Relaxed structures from a DFT study of Hf on N's site in free-standing monolayer h-BN

They can include metastable forms and reference structures, such as a clean host or a free molecule. Learned potentials proposed many of the starting structures, and made any amorphous part.

A slab (B144HfN143, charge +2, net moment 1 μB), relaxed in r2SCAN+rVV10:
288
Lattice="29.9931 0 0 -14.9966 25.9748 0 0 0 16" pbc="T T F"
Hf 29.299 1.143 6.99
B 1.262 2.187 8.341
N 13.776 25.249 8.43
N 2.46 1.424 8.509
N 27.521 1.471 8.546
N 1.217 3.602 8.526
B -14.885 25.846 8.503
B 3.747 2.164 8.581
N 3.731 3.601 8.569
B 2.502 4.339 8.59
B 5 4.332 8.634
B 11.252 23.793 8.647
B 13.76 23.753 8.618
N 11.268 25.262 8.619
B 12.488 25.96 8.563
B 24.987 0.009 8.679
N 4.981 1.44 8.663
N 7.488 1.443 8.74
N 25.003 1.455 8.708
B 6.248 2.166 8.688
B 26.211 2.202 8.701
B -1.277 2.293 8.711
N 6.238 3.605 8.665
N 8.741 3.607 8.741
B 7.498 4.33 8.708
B 0.007 4.376 8.745
N 2.49 5.768 8.677
N 4.991 5.767 8.67
N 7.492 5.769 8.72
B 3.752 6.499 8.698
B 6.25 6.495 8.712
N 6.245 7.933 8.746
B 10.002 21.636 8.733
B 12.502 21.619 8.748
N 7.512 23.096 8.742
N 10.013 23.093 8.689
N 12.509 23.082 8.654
B 8.751 23.811 8.712
N 8.763 25.263 8.71
B -12.464 25.954 8.693
B -9.982 25.972 8.746
B 7.505 0.001 8.787
B 10 0.002 8.817
B 12.498 0.002 8.833
B 14.997 0.003 8.837
B 17.496 0.004 8.828
B 19.995 0.005 8.804
B 22.492 0.008 8.758
N 9.992 1.444 8.789
N 12.494 1.445 8.821
N 14.996 1.445 8.838
N 17.497 1.446 8.841
N 19.999 1.448 8.829
N 22.5 1.45 8.794
B 8.748 2.166 8.756
B 11.246 2.166 8.802
B 13.745 2.167 8.832
B 16.244 2.167 8.848
B 21.237 2.173 8.836
B 23.73 2.18 8.793
N 11.242 3.608 8.796
N 13.743 3.608 8.837
N 26.24 3.621 8.848
B 9.997 4.33 8.772
B 12.495 4.33 8.822
N -0.001 5.785 8.822
N 9.993 5.77 8.779
N 12.493 5.771 8.833
B 1.258 6.515 8.768
B 8.748 6.494 8.76
B 11.245 6.493 8.815
N 1.25 7.941 8.822
N 3.746 7.933 8.751
N 8.744 7.934 8.781
N 11.243 7.934 8.831
B 2.505 8.668 8.802
B 5.002 8.661 8.764
B 7.499 8.658 8.776
B 9.997 8.657 8.816
N 2.5 10.102 8.838
N 4.998 10.099 8.798
N 7.496 10.098 8.801
N 9.995 10.098 8.834
B 3.753 10.827 8.828
B 6.251 10.823 8.808
B 8.748 10.821 8.825
N 3.751 12.266 8.848
N 6.249 12.264 8.827
N 8.747 12.263 8.839
B 5.002 12.989 8.841
B 7.5 12.986 8.835
N 5.002 14.431 8.847
N 7.5 14.429 8.838
B 8.749 15.148 8.844
B 6.251 15.152 8.839
N 6.253 16.596 8.831
N 8.751 16.593 8.833
B 5.003 17.318 8.836
B 7.501 17.314 8.821
B 9.999 17.308 8.836
N 5.006 18.763 8.821
N 7.505 18.762 8.801
N 10.002 18.757 8.81
B 3.754 19.484 8.832
B 6.253 19.482 8.8
B 8.752 19.476 8.789
B 11.25 19.467 8.809
N 3.757 20.929 8.818
N 6.259 20.929 8.781
N 8.758 20.927 8.756
N 11.255 20.92 8.761
N 13.751 20.912 8.815
B 2.504 21.649 8.833
B 5.004 21.649 8.794
B 7.503 21.645 8.758
B 15.003 21.61 8.846
N 2.506 23.094 8.823
N 5.009 23.095 8.786
N 15.004 23.072 8.775
B 1.253 23.814 8.836
B 3.752 23.814 8.805
B 6.252 23.814 8.765
N -13.704 25.2 8.802
N -11.242 25.247 8.784
N -8.75 25.253 8.802
N -6.251 25.255 8.824
N -3.75 25.256 8.839
N -1.249 25.256 8.841
N 1.253 25.257 8.832
N 3.756 25.258 8.81
N 6.259 25.26 8.773
B 18.741 2.169 8.85
N 16.244 3.609 8.863
N 18.744 3.61 8.878
N 21.243 3.612 8.878
N 23.742 3.615 8.861
N -1.262 3.662 8.89
B 14.992 4.331 8.859
B 17.49 4.332 8.884
B 19.986 4.335 8.898
B 22.479 4.341 8.899
B 24.97 4.351 8.898
B 27.457 4.383 8.93
N 14.992 5.772 8.875
N 17.492 5.773 8.907
N 19.991 5.775 8.931
N 22.489 5.777 8.949
B -1.256 6.52 8.928
B 13.743 6.493 8.863
B 16.24 6.495 8.901
B 18.737 6.497 8.931
N -1.251 7.944 8.947
N 13.743 7.935 8.878
N 16.242 7.936 8.918
B 0.002 8.672 8.897
B 12.494 8.656 8.863
B 14.992 8.656 8.907
B 17.489 8.658 8.942
N 0.001 10.103 8.916
N 12.494 10.098 8.878
N 14.993 10.098 8.92
B 1.253 10.83 8.885
B 11.246 10.819 8.863
B 13.743 10.818 8.905
B 16.242 10.819 8.943
N 1.252 12.267 8.9
N 11.245 12.262 8.873
N 13.744 12.261 8.915
B 0.002 12.993 8.932
B 2.503 12.991 8.877
B 9.997 12.982 8.858
B 12.495 12.98 8.897
B 14.994 12.98 8.938
N 0.003 14.432 8.932
N 2.503 14.432 8.883
N 9.998 14.427 8.859
N 12.496 14.425 8.899
N 14.995 14.424 8.943
B 11.247 15.143 8.875
B 13.746 15.141 8.921
B -1.247 15.156 8.95
B 1.253 15.156 8.906
B 3.753 15.154 8.862
N -1.246 16.598 8.941
N 1.254 16.598 8.899
N 3.754 16.598 8.857
N 11.248 16.59 8.864
N 13.747 16.587 8.914
B 0.004 17.32 8.915
B 2.504 17.32 8.872
B 12.497 17.302 8.879
B 14.997 17.3 8.936
N 14.998 18.749 8.921
N -2.496 18.762 8.939
N 0.005 18.763 8.902
N 2.506 18.764 8.859
N 12.499 18.752 8.851
B -3.746 19.482 8.944
B -1.246 19.484 8.913
B 1.254 19.484 8.874
B 13.749 19.458 8.866
B 16.25 19.457 8.947
N -6.248 20.925 8.947
N -3.747 20.927 8.923
N -1.246 20.928 8.894
N 1.256 20.928 8.858
N 16.249 20.91 8.928
B -7.493 21.642 8.941
B -4.995 21.646 8.921
B -2.496 21.648 8.898
B 0.004 21.649 8.869
N -12.483 23.062 8.931
N -9.995 23.084 8.919
N -7.499 23.089 8.898
N -4.999 23.091 8.887
N -2.498 23.092 8.875
N 0.004 23.092 8.853
B 16.273 23.746 8.868
B -11.232 23.792 8.892
B -8.739 23.806 8.875
B -6.244 23.811 8.87
B -3.746 23.812 8.867
B -1.247 23.813 8.856
N -2.511 5.796 8.968
N 24.987 5.781 8.966
B 21.233 6.501 8.955
B 23.728 6.508 8.976
B 26.223 6.522 8.984
N -3.756 7.949 9
N 18.741 7.937 8.951
N 21.24 7.939 8.98
N 23.738 7.943 9
B -2.506 8.674 8.984
B 19.986 8.662 8.973
B 22.483 8.667 8.997
B 24.981 8.674 9.007
N -5.003 10.108 9.01
N -2.501 10.106 8.986
N 17.492 10.099 8.954
N 19.991 10.101 8.983
N 22.49 10.104 9.004
B -3.754 10.832 9
B -1.25 10.832 8.957
B 18.74 10.822 8.973
B 21.238 10.826 8.996
B 23.737 10.83 9.008
N -6.251 12.269 9.005
N -3.749 12.269 8.996
N -1.248 12.268 8.959
N 16.243 12.262 8.952
N 18.743 12.263 8.98
N 21.243 12.266 8.997
B -7.502 12.989 9.002
B -5.001 12.992 9
B -2.499 12.993 8.978
B 17.493 12.981 8.971
B 19.992 12.985 8.991
N -7.498 14.43 9
N -4.998 14.432 8.994
N -2.497 14.433 8.972
N 17.494 14.425 8.977
N 19.994 14.427 8.995
B -8.748 15.148 8.999
B 16.245 15.141 8.963
B 18.745 15.143 8.99
B -6.248 15.152 8.996
B -3.748 15.155 8.981
N -8.747 16.591 8.999
N -6.247 16.595 8.991
N -3.747 16.597 8.973
N 16.246 16.587 8.965
N 18.746 16.588 8.994
B -7.496 17.313 8.994
B -4.996 17.317 8.978
B -2.496 17.319 8.952
B 17.497 17.301 8.982
B 19.998 17.305 8.998
N 17.498 18.749 8.98
N -9.995 18.752 8.996
N -7.496 18.758 8.987
N -4.997 18.761 8.966
B -8.743 19.473 8.987
B -6.245 19.479 8.969
B 18.752 19.461 8.987
N -11.241 20.91 8.975
N -8.746 20.921 8.968
B -9.989 21.632 8.961
B 17.509 21.611 8.951

A slab (B81HfN80, charge +1, net moment 2 μB), relaxed in rev-vdW-DF2:
162
Lattice="22.5838 0 0 -11.2919 19.5581 0 0 0 16" pbc="T T F"
Hf -0.132 1.374 6.766
B 1.404 2.26 8.203
N 2.557 1.474 8.581
B 21.268 2.136 8.629
N 1.3 3.651 8.582
B 11.229 19.524 8.626
B 2.525 0.03 8.712
N -1.225 3.579 8.734
B 0.034 4.345 8.715
N -10.06 18.88 8.73
B 3.803 2.194 8.824
B 2.547 4.37 8.825
N 10.004 18.822 8.849
N 20.048 1.426 8.852
N 3.791 3.638 8.872
N 18.826 3.61 8.94
B 20.081 4.329 8.875
N -2.497 5.771 8.934
N 0.012 5.778 8.874
B -1.246 6.509 8.944
N -8.797 16.683 8.927
N 11.284 16.672 8.933
B -7.533 17.398 8.938
B 12.535 17.4 8.869
N -7.537 18.853 8.87
B 8.737 19.532 8.922
B 5.025 0.011 8.955
N 5.032 1.459 8.966
B 18.789 2.169 8.959
B 17.563 4.344 9.031
B 5.042 4.36 9.027
N 2.525 5.802 8.968
N 17.572 5.787 9.045
B -3.758 6.508 9.011
B 1.267 6.519 8.958
N -3.758 7.955 9.049
N -1.25 7.952 9.017
N 1.259 7.96 9.044
N -7.537 14.499 9.042
N 12.543 14.497 9.036
B -8.789 15.222 9.003
B -6.279 15.219 9.047
B 11.289 15.211 9.023
N -6.285 16.673 9.012
B 10.018 17.361 8.953
N -5.023 18.841 9.041
N 7.507 18.822 9.046
B 7.529 0.005 9.11
N 17.554 1.443 9.061
N 7.533 1.453 9.128
B 6.289 2.183 9.069
B 16.297 2.173 9.113
N 6.286 3.629 9.093
N 16.314 3.619 9.098
B 15.055 4.347 9.149
N 5.031 5.802 9.094
N 15.061 5.794 9.148
B 3.78 6.528 9.07
B 16.313 6.518 9.105
N 3.77 7.97 9.128
N 16.315 7.964 9.113
B -5.015 8.687 9.089
B -2.506 8.684 9.052
B 0.003 8.686 9.055
B 2.514 8.691 9.111
B 15.059 8.693 9.146
N -5.017 10.137 9.101
N -2.509 10.132 9.088
N -0.001 10.132 9.106
N 15.058 10.142 9.135
B -6.273 10.866 9.113
B -3.764 10.862 9.101
B -1.256 10.86 9.111
B 1.253 10.861 9.145
B 13.803 10.868 9.143
N -6.277 12.318 9.099
N -3.768 12.312 9.111
N -1.259 12.309 9.137
N 11.294 12.32 9.14
N 13.8 12.32 9.108
B -7.531 13.044 9.084
B -5.022 13.041 9.099
B -2.513 13.037 9.129
B 10.038 13.038 9.141
B 12.546 13.042 9.097
N -5.027 14.493 9.085
N -2.516 14.487 9.136
N 10.036 14.492 9.09
B -3.769 15.214 9.109
B 8.775 15.2 9.106
N -3.772 16.665 9.103
N 8.772 16.654 9.055
B -5.023 17.391 9.051
B -2.514 17.386 9.144
B 7.51 17.368 9.088
B 6.249 19.551 9.091
B 10.034 0.001 9.19
B 12.54 0 9.211
N 12.545 1.449 9.215
N 15.051 1.447 9.168
N 10.038 1.45 9.204
B 8.788 2.178 9.182
B 11.292 2.176 9.219
B 13.796 2.174 9.195
N 8.789 3.626 9.2
N 11.296 3.624 9.227
N 13.804 3.622 9.192
B 12.549 4.349 9.215
B 7.54 4.353 9.168
B 10.044 4.351 9.225
N 7.537 5.8 9.193
N 10.044 5.799 9.234
N 12.552 5.797 9.215
B 6.286 6.526 9.168
B 8.791 6.524 9.225
B 11.298 6.523 9.229
B 13.805 6.521 9.185
N 6.28 7.972 9.198
N 8.789 7.972 9.231
N 11.298 7.972 9.223
N 13.806 7.969 9.179
B 5.025 8.695 9.18
B 7.535 8.696 9.222
B 10.043 8.696 9.226
B 12.551 8.695 9.197
N 2.509 10.136 9.153
N 5.02 10.141 9.201
N 7.532 10.144 9.222
N 10.042 10.145 9.21
N 12.55 10.145 9.176
B 3.764 10.862 9.189
B 6.275 10.864 9.214
B 8.786 10.866 9.209
B 11.295 10.868 9.179
N 1.251 12.309 9.172
N 3.761 12.31 9.203
N 6.273 12.313 9.209
N 8.785 12.317 9.184
B -0.005 13.034 9.164
B 2.505 13.034 9.195
B 5.015 13.033 9.207
B 7.526 13.033 9.188
N -0.006 14.484 9.18
N 2.503 14.483 9.205
N 5.013 14.483 9.201
N 7.524 14.484 9.161
B -1.261 15.21 9.164
B 1.248 15.208 9.199
B 3.756 15.206 9.205
B 6.265 15.202 9.174
N -1.262 16.66 9.172
N 1.248 16.658 9.206
N 3.757 16.656 9.2
N 6.264 16.653 9.152
B -0.007 17.384 9.197
B 2.5 17.381 9.206
B 5.006 17.378 9.172
N -2.514 18.836 9.153
N -0.005 18.833 9.205
N 2.503 18.832 9.205
N 5.008 18.829 9.154
B 3.751 19.556 9.179

A slab (B144HfN143, charge +1, net moment 2 μB), relaxed in r2SCAN+rVV10:
288
Lattice="29.9931 0 0 -14.9966 25.9748 0 0 0 16" pbc="T T F"
Hf -0.156 1.346 6.82
B 1.393 2.247 8.232
N 2.545 1.468 8.604
N 1.294 3.634 8.603
B 2.514 0.033 8.74
B 28.689 2.119 8.699
B 0.036 4.325 8.737
B 14.929 25.95 8.705
B 3.789 2.187 8.822
N -1.216 3.557 8.771
B 2.539 4.353 8.822
N -13.774 25.308 8.775
B 5.006 0.013 8.942
N 27.468 1.418 8.905
N 5.014 1.455 8.949
N 3.777 3.624 8.86
N 26.251 3.593 8.947
B 27.503 4.307 8.888
N -2.484 5.743 8.928
N 0.013 5.752 8.877
N 2.517 5.779 8.949
B -1.239 6.481 8.934
B 1.265 6.493 8.942
N -12.515 23.116 8.932
B -11.253 23.826 8.937
B 16.232 23.829 8.892
N 13.712 25.244 8.91
N -11.258 25.275 8.879
B 6.267 2.176 9.026
B 26.213 2.16 8.982
N 6.264 3.616 9.042
B 5.025 4.344 8.988
B 24.992 4.325 9.009
N 5.014 5.781 9.042
N 25.001 5.761 9.007
B -3.742 6.479 8.983
B 3.768 6.504 9.026
B 23.746 6.49 9.044
N -3.741 7.919 9.009
N -1.242 7.918 8.989
N 1.256 7.928 9.007
N 23.75 7.929 9.048
B -4.994 8.649 9.037
B -2.494 8.647 9.014
B 0.006 8.651 9.015
N -2.495 10.088 9.042
B -11.253 19.49 9.042
B 16.244 19.485 9.049
N -11.259 20.941 9.014
N -8.758 20.934 9.045
N 16.24 20.936 9.012
B 14.992 21.645 9.014
B -12.506 21.659 8.988
B -10.004 21.656 9.017
N -10.01 23.105 8.992
N 14.987 23.103 8.953
B -8.751 23.819 9.017
B 13.727 23.786 8.987
N -8.752 25.263 9.008
B 12.448 25.947 8.974
B 7.502 0.007 9.056
B 10 0.004 9.113
B 12.497 0.002 9.143
N 7.506 1.449 9.07
N 10.002 1.447 9.124
N 12.499 1.445 9.149
N 22.488 1.44 9.134
N 24.982 1.436 9.069
B 8.758 2.171 9.107
B 11.253 2.168 9.142
B 21.236 2.165 9.138
B 23.728 2.163 9.092
N 8.757 3.613 9.119
N 11.253 3.611 9.149
N 18.747 3.608 9.146
N 21.246 3.606 9.119
N 23.747 3.603 9.063
B 7.515 4.338 9.095
B 10.008 4.335 9.141
B 17.496 4.331 9.149
B 19.993 4.33 9.128
B 22.491 4.329 9.086
N 7.51 5.779 9.113
N 10.006 5.777 9.148
N 17.499 5.773 9.142
N 19.998 5.772 9.116
N 22.499 5.768 9.072
B 6.265 6.503 9.096
B 8.76 6.501 9.139
B 16.25 6.496 9.147
B 18.747 6.495 9.126
B 21.246 6.493 9.093
N 3.758 7.94 9.07
N 6.258 7.942 9.12
N 8.756 7.942 9.148
N 16.251 7.939 9.142
N 18.75 7.937 9.12
N 21.249 7.934 9.088
B 2.507 8.658 9.056
B 5.009 8.664 9.107
B 7.508 8.664 9.142
B 15.001 8.661 9.147
B 17.499 8.66 9.129
B 19.998 8.659 9.104
B 22.498 8.656 9.071
N -4.994 10.091 9.054
N 0.003 10.09 9.051
N 2.503 10.097 9.085
N 5.004 10.103 9.124
N 7.504 10.105 9.15
N 15.001 10.104 9.143
N 17.5 10.103 9.124
N 19.999 10.101 9.102
N 22.499 10.097 9.077
B -6.246 10.818 9.07
B -3.746 10.815 9.057
B -1.248 10.815 9.057
B 1.252 10.818 9.079
B 3.753 10.823 9.114
B 6.254 10.826 9.143
B 13.752 10.826 9.148
B 16.25 10.825 9.131
B 18.749 10.824 9.112
B 21.248 10.822 9.091
N -6.247 12.261 9.08
N -3.748 12.258 9.073
N -1.249 12.257 9.079
N 1.25 12.259 9.099
N 3.75 12.263 9.127
N 6.251 12.267 9.15
N 13.751 12.269 9.143
N 16.25 12.269 9.125
N 18.748 12.267 9.108
N 21.247 12.265 9.093
B -7.497 12.986 9.088
B -4.998 12.983 9.082
B -2.499 12.982 9.083
B 0 12.982 9.096
B 2.499 12.984 9.12
B 5 12.986 9.144
B 12.501 12.989 9.148
B 15 12.989 9.131
B 17.498 12.989 9.113
B 19.997 12.988 9.099
N -7.499 14.43 9.09
N -5 14.427 9.09
N -2.501 14.425 9.096
N -0.002 14.425 9.11
N 2.498 14.426 9.132
N 12.5 14.433 9.143
N 14.999 14.434 9.122
N 17.497 14.434 9.104
N 19.995 14.433 9.094
B -3.751 15.149 9.097
B -1.252 15.148 9.108
B 1.247 15.148 9.127
B 3.747 15.149 9.147
B -8.749 15.154 9.089
B -6.25 15.151 9.091
B 11.249 15.151 9.15
B 13.749 15.153 9.129
B 16.248 15.154 9.107
B 18.746 15.155 9.094
N -8.751 16.599 9.083
N -6.252 16.596 9.092
N -3.753 16.593 9.103
N -1.253 16.591 9.118
N 1.246 16.591 9.137
N 11.248 16.596 9.147
N 13.748 16.598 9.12
N 16.246 16.6 9.093
N 18.744 16.6 9.081
B -10 17.322 9.074
B -7.501 17.319 9.084
B -5.002 17.317 9.098
B -2.503 17.314 9.113
B -0.004 17.313 9.131
B 12.497 17.314 9.131
B 14.997 17.317 9.098
B 17.495 17.32 9.076
N -10.004 18.769 9.058
N -7.505 18.765 9.077
N -5.005 18.761 9.098
N -2.504 18.758 9.118
N -0.005 18.757 9.138
N 12.496 18.761 9.123
N 14.995 18.765 9.078
N 17.492 18.768 9.054
B -8.753 19.487 9.06
B -6.253 19.484 9.085
B -3.754 19.481 9.109
B -1.254 19.479 9.131
B 11.243 19.473 9.141
B 13.745 19.479 9.091
N -6.256 20.929 9.081
N -3.755 20.925 9.111
N -1.255 20.923 9.136
N 11.242 20.92 9.137
N 13.744 20.929 9.068
B -5.003 21.648 9.097
B -2.504 21.646 9.127
B -0.005 21.644 9.15
B 12.488 21.632 9.097
B -7.503 21.651 9.06
N -7.506 23.097 9.053
N -5.004 23.092 9.1
N -2.504 23.089 9.131
N 12.485 23.082 9.074
B -6.251 23.815 9.079
B -3.752 23.812 9.12
B -1.253 23.81 9.146
B 11.227 23.791 9.108
N 11.225 25.24 9.08
N -6.251 25.258 9.085
N -3.751 25.255 9.127
B 9.971 25.967 9.106
B 14.994 0.001 9.16
B 17.491 0 9.168
B 19.986 -0.001 9.168
N 14.997 1.444 9.161
N 17.494 1.443 9.163
N 19.992 1.442 9.157
B 13.749 2.167 9.157
B 16.245 2.166 9.161
B 18.741 2.165 9.156
N 13.751 3.61 9.159
N 16.248 3.609 9.158
B 12.503 4.333 9.157
B 14.999 4.332 9.158
N 12.503 5.775 9.159
N 15.001 5.774 9.156
B 11.256 6.499 9.157
B 13.753 6.497 9.158
N 11.254 7.941 9.159
N 13.752 7.94 9.155
B 10.006 8.663 9.157
B 12.504 8.662 9.157
N 10.004 10.105 9.159
N 12.503 10.105 9.155
B 8.754 10.826 9.157
B 11.253 10.826 9.158
N 8.752 12.268 9.159
N 11.252 12.269 9.155
B 7.501 12.988 9.158
B 10.001 12.989 9.158
N 4.998 14.428 9.151
N 7.499 14.43 9.161
N 10 14.432 9.157
B 6.248 15.15 9.16
B 8.748 15.15 9.161
N 3.746 16.592 9.155
N 6.246 16.592 9.165
N 8.747 16.594 9.163
B 2.495 17.313 9.15
B 4.995 17.313 9.164
B 7.495 17.312 9.168
B 9.996 17.312 9.157
N 2.495 18.756 9.158
N 4.995 18.756 9.171
N 7.494 18.756 9.172
N 9.995 18.757 9.158
B 1.245 19.478 9.152
B 3.744 19.477 9.168
B 6.243 19.476 9.175
B 8.742 19.474 9.169
N 1.245 20.922 9.157
N 3.744 20.921 9.173
N 6.243 20.92 9.18
N 8.742 20.919 9.173
B 2.493 21.643 9.168
B 4.991 21.641 9.179
B 7.489 21.639 9.179
B 9.987 21.634 9.157
N -0.004 23.088 9.154
N 2.494 23.087 9.171
N 4.993 23.086 9.18
N 7.49 23.084 9.179
N 9.987 23.081 9.152
B 1.245 23.809 9.164
B 3.742 23.808 9.175
B 6.238 23.806 9.179
B 8.733 23.802 9.165
N 8.735 25.248 9.151
N -1.252 25.254 9.151
N 1.246 25.253 9.165
N 3.744 25.252 9.172
N 6.241 25.251 9.172
B 7.483 25.972 9.155

A slab (B81HfN80, net moment 1 μB), relaxed in rev-vdW-DF2:
162
Lattice="22.5838 0 0 -11.2919 19.5581 0 0 0 16" pbc="T T F"
Hf -0.001 1.345 6.697
B 1.375 2.188 8.291
B 21.209 2.188 8.292
B 0 0.009 8.58
N 2.561 1.449 8.724
N 20.022 1.449 8.725
N -1.268 3.611 8.674
N 1.267 3.611 8.673
B 0 4.324 8.737
B 2.534 0.012 8.838
B 20.049 0.012 8.838
N -10.032 18.853 8.795
N 10.032 18.854 8.796
B 3.789 2.174 8.941
B 18.795 2.174 8.943
B 2.51 4.335 8.89
B 20.074 4.335 8.892
N 0 5.774 8.916
B -10.035 17.401 8.935
B 10.035 17.401 8.935
N 3.776 3.623 8.951
N 18.807 3.623 8.954
N -2.509 5.784 9.004
N 2.509 5.784 9
B -1.252 6.503 8.996
B 1.252 6.503 8.994
B 11.292 15.225 9.038
N -8.784 16.672 9.03
N 8.784 16.672 9.03
N 11.292 16.676 8.955
N -7.521 18.838 9.019
N 7.521 18.838 9.02
B 5.027 0.003 9.104
B 17.557 0.003 9.105
N 5.033 1.449 9.099
N 17.551 1.449 9.101
B 5.022 4.346 9.077
B 17.562 4.346 9.082
N 5.02 5.794 9.108
N 17.563 5.794 9.114
B -3.761 6.511 9.084
B 3.761 6.511 9.078
N -3.762 7.962 9.123
N -1.253 7.955 9.073
N 1.253 7.955 9.071
N 3.763 7.962 9.117
B -2.506 8.683 9.118
B 0 8.681 9.094
B 2.507 8.683 9.113
N 0 10.132 9.144
N 8.784 12.321 9.145
N 11.292 12.322 9.133
N 13.8 12.321 9.146
B 7.528 13.044 9.149
B 10.038 13.047 9.12
B 12.546 13.047 9.12
N -7.53 14.494 9.132
N 7.53 14.494 9.131
N 10.038 14.498 9.077
N 12.545 14.498 9.077
B -8.783 15.222 9.082
B 8.783 15.222 9.081
N -6.273 16.664 9.147
N 6.273 16.664 9.147
B -7.525 17.391 9.069
B 7.525 17.391 9.069
B 7.531 0 9.241
B 15.053 0 9.242
N 7.533 1.449 9.241
N 15.051 1.449 9.243
B 6.281 2.175 9.174
B 16.302 2.175 9.177
N 6.278 3.623 9.161
N 16.306 3.623 9.165
B 7.529 4.348 9.211
B 15.054 4.348 9.215
N 7.529 5.797 9.201
N 10.038 5.798 9.249
N 15.055 5.797 9.206
B 6.273 6.519 9.162
B 8.783 6.522 9.22
B 11.292 6.523 9.242
B 13.801 6.522 9.224
B 16.311 6.519 9.168
N 6.273 7.969 9.167
N 8.783 7.972 9.203
N 11.292 7.972 9.217
N 13.801 7.972 9.208
N 16.311 7.969 9.175
B -5.016 8.689 9.158
B 5.017 8.689 9.151
B 7.527 8.694 9.183
B 10.037 8.697 9.201
B 12.547 8.697 9.203
B 15.056 8.694 9.189
N -5.018 10.139 9.171
N -2.508 10.134 9.155
N 2.508 10.134 9.151
N 5.018 10.139 9.164
N 7.528 10.144 9.174
N 10.038 10.147 9.178
N 12.546 10.147 9.179
N 15.056 10.144 9.179
B -6.272 10.866 9.175
B -3.762 10.861 9.174
B -1.254 10.858 9.167
B 1.254 10.858 9.164
B 3.762 10.861 9.168
B 6.272 10.866 9.17
B 8.783 10.87 9.167
B 11.292 10.872 9.165
B 13.801 10.87 9.169
N -6.274 12.316 9.172
N -3.764 12.311 9.192
N -1.254 12.309 9.2
N 1.254 12.309 9.198
N 3.764 12.311 9.188
N 6.274 12.316 9.168
B -7.528 13.044 9.151
B -5.018 13.038 9.187
B -2.509 13.035 9.209
B 0 13.034 9.215
B 2.509 13.035 9.206
B 5.018 13.038 9.183
N -5.019 14.488 9.193
N -2.509 14.484 9.232
N 0 14.483 9.244
N 2.509 14.484 9.23
N 5.019 14.488 9.191
B -6.273 15.215 9.159
B -3.763 15.21 9.221
B 3.763 15.21 9.22
B 6.273 15.215 9.158
N -3.763 16.659 9.233
N 3.763 16.659 9.232
B -5.017 17.386 9.192
B 5.017 17.386 9.192
N -5.015 18.834 9.19
N 5.015 18.834 9.191
B 10.038 0 9.297
B 12.546 0 9.298
N 10.039 1.449 9.299
N 12.545 1.449 9.299
B 8.785 2.175 9.271
B 11.292 2.174 9.3
B 13.798 2.175 9.272
N 8.784 3.624 9.26
N 11.292 3.624 9.288
N 13.8 3.624 9.262
B 10.038 4.349 9.269
B 12.546 4.349 9.271
N 12.546 5.798 9.251
B -1.254 15.209 9.252
B 1.254 15.209 9.252
N -1.254 16.658 9.275
N 1.254 16.658 9.275
B -2.508 17.384 9.265
B 0 17.383 9.288
B 2.508 17.384 9.265
N -2.508 18.832 9.278
N 0 18.832 9.303
N 2.508 18.832 9.278
